{"compound": "monoclinic TaNbO5 (tantalum niobium oxide)", "space_group": "P2/m", "system": "uniaxial [010] strain of -2.25%, laterally clamped", "method": "PBEsol", "computed band gap [eV]": 2.79}
{"compound": "zinc-blende SiGe", "space_group": "F-43m", "observed": "Si0.5Ge0.5 (alloy, amorphous): optical gap 1.43 eV (film, hydrogenated a-Si,Ge:H, about 50 at.% Ge, magnetron sputtered, Tauc plot)", "method": "GW (G₀W₀@PBE)", "computed band gap [eV]": 1.00}